Calculated properties

With r2SCAN meta-GGA, we obtain for monoclinic ordered Zn0.25Cd0.75S0.25Se0.25Te0.5 (Pm) (remark: doubtful: it includes the strain energy of another functional's geometry) a Cd4SSeTe2–Zn4SSeTe2 mixing energy (Amm2 endmembers as reference) of 13.02 meV/atom.
Calculations on the (0001) surface of Mg4PdAu2 (R-3m) (21.9 Å film) with SOGGA yield a work function Φ of 3.42 eV.
Calculations on a Si(Sb) center in monoclinic cesium potassium silver antimonide CsKAgSb (P21/m) (substitution level 1/8) with DFT (PBEsol) yield a total magnetization of the cell of 1 μB and a max. atomic spin moment m_s of 0.233 μB.
Calculations on a W(Hf) center in hexagonal HfCo2Ga intermetallic (P63/mmc) (12.5% W-doped) with DFT (PBEsol) yield a density of states within about 0.4 eV of the Fermi energy of 1.083 states/eV per atom.
Calculations on a v(As)^{0} center (site 2 of 4) in orthorhombic ordered In0.8Ga0.2As0.8Sb0.2 (Imm2) (30-site supercell) with PBE0 yield a calculated maximum bandgap in the neighbourhood of the Fermi energy of 0.339 eV and a calculated highest occupied to lowest unoccupied eigenvalue gap of 0.000 eV.
With r2SCAN+SOC, we obtain for a (10-10) slab of hexagonal GeSb2Zr6 (P-62m) (13.0 Å thick film) (remark: doubtful: it includes the strain energy of another functional's geometry) a specific surface energy of 1.58 J/m^2.
With HSEsol, we obtain for a S(Te) center (site 5 of 6) in a sheet of Bi2GaSbTe6 (substitution level 1/12) a calculated highest occupied to lowest unoccupied eigenvalue gap of 0.892 eV.
Calculations on orthorhombic Al3HfNiPt2Ti2 (Amm2) with DFT (PBEsol) yield a formation enthalpy of -0.83 eV atom⁻¹.
Calculations on a (11-20) slab of rhombohedral AsCdSbSn (R3m) (8.9 Å thick film) with optB86b-vdW yield an ionization energy of 4.86 eV.
With DFT (PBEsol), we obtain for a (010) slab of monoclinic AsGaInN (Cm) (3.7 Å thick film) a specific surface energy of 0.27 J/m^2.
With PBE0-1/3, we obtain for a neutral Se interstitial in Ga8Te3SeS4 (P1) (32-atom cell) a calculated maximum bandgap in the neighbourhood of the Fermi energy of 2.563 eV and a calculated highest occupied to lowest unoccupied eigenvalue gap of 2.563 eV.
With PBEsol+U, we obtain for Li substituting for V in tetragonal LaVO4 (I41/amd) (1 in 6) a total magnetization of the cell of 4 μB and a max. atomic spin moment m_s of 0.845 μB.
Calculations on trigonal AgCu3Al6 intermetallic (P3m1) with TM yield a density of states within about 0.4 eV of the Fermi energy of 0.283 states/eV per atom.
Calculations on a Zn(Co) center (site 1 of 2) in monoclinic LaYCo2 intermetallic (C2) (substitution level 1/14) with HSE06 hybrid DFT (remark: doubtful: it relaxed to a cell whose proportions differ from the given one's by over 8%) yield a density of states within about 0.4 eV of the Fermi energy of 0.528 states/eV per atom.
Calculations on a (100) slab of tetragonal manganese zirconium germanide Mn2ZrGe2 (I4/mmm) (7.5 Å thick film) with r2SCAN+rVV10 (remark: doubtful: it includes the strain energy of another functional's geometry) yield a specific surface energy of 1.99 J/m^2.
With HSE12, we obtain for a (110) slab of tetragonal Nb4Mo intermetallic (I4/m) (15.4 Å thick film) (remark: doubtful: it includes the strain energy of another functional's geometry) a specific surface energy of 2.55 J/m^2.